DFT results

| crystal | case | functional | remark | result |
|---|---|---|---|---|
| P in place of Ge or Si at the interface of Si0.5Ge0.5 on Ge(001) | 1.55×10¹⁴ per cm² | HSE06 | the alloy is an ordered stand-in | E_seg (from bulk Ge) -0.21 eV; interfacial segregation energy relative to bulk Si0.5Ge0.5 0.06 eV; ΔE for impurity transfer (bulk Ge → bulk Si0.5Ge0.5) -0.27 eV |
| N replacing Ge or Si at the interface between Ge and the Si(110) substrate | 1.59 × 10¹⁴ atoms per square centimeter | r²SCAN | another sort of site lies lower | E_seg (from bulk Si) -0.17 eV; E_seg (from bulk Ge) -0.58 eV; solute energy difference (germanium interior minus silicon interior) 0.40 eV |
| Bi substituting for Ge at the interface between GaAs and the Ge(001) substrate | 1.55 × 10¹⁴ atoms per square centimeter | r²SCAN | - | E_seg (from bulk Ge) -0.12 eV |
| P substituting for N at the Al0.25Ga0.75N/GaN(0001) heterointerface | 0.71 × 10¹⁴ atoms per square centimeter | r²SCAN | - | interfacial segregation energy relative to bulk GaN -0.02 eV; interfacial segregation energy relative to bulk Al0.25Ga0.75N -0.31 eV; shift in band alignment of Al0.25Ga0.75N with respect to GaN -0.05 eV |